Calculated properties

When an O atom (bonded to 1 In, 1 Ga and 1 Zn; 3.67 Å from the defect) at interstitial H (charge -1; as H on metal; nearest metals Zn at 1.7 Å, In at 1.9 Å, Zn at 2.9 Å, In at 2.9 Å and In at 3.4 Å) in low-density amorphous InGaZnO₄ (5.53 g/cm³) is calculated with DFT-r2SCAN (remark: not checked against measurements; a learned potential made the glass; usually not the lowest form at this charge; without the cell's charged background, about 0.2 eV higher per unit of positive charge; with the core hole its sign may differ), the initial-state chemical shift of the O 1s binding energy from its mean in the defect-free film is 0.07 eV and the initial-state oxygen 1s core-electron binding energy minus that of the same atom without the defect is 0.04 eV.